When TiFeNiAl (space group F4̄3m) is calculated with HSE06 (remark: doubtful: it includes the strain energy of another functional's geometry), the formation energy from the elements is -0.42 eV per atom.

We ran PET-MAD-S 1.6 (machine-learned potential) on Cs₂HgGeCl₆ (space group Fm3̄m) and found that its formation energy from the elements is -1.48 eV per atom.

When MgCdHgTe₃ (space group Imm2) is calculated with PET-MAD-S 1.6 (machine-learned potential), the formation energy from the elements is -0.63 eV per atom.

We ran MACE-MPA-0 (machine-learned potential) on Mg₂SrS₃ (space group P3̄m1) and found that its formation energy from the elements is -1.60 eV per atom.